DFT-r2SCAN gives NiIr2Sn6 (Immm) (slab: large) (remark: −1.42 eV on another face) a r²SCAN adsorption energy difference ΔE_H* − ΔE_O* of -1.21 eV.